First-principles data

initially clean asymmetric-dimer Ge(100)-p(2×2) with O added to a coverage of 0.8 × 10¹⁴ atoms/cm², recoil ejection of GeO from the surface, outward-normal kick to the whole GeO group incl. shared ligands, 2 Ge-Ge and 1 O-Ge bonds to the surface, Ge 0.07 Å below the highest atom, 1.28 nm² cell, 0 K, single trajectory at 5.461 eV recoil by r2SCAN molecular dynamics -> rise of the GeO (at 201.34 fs) 3.51 Å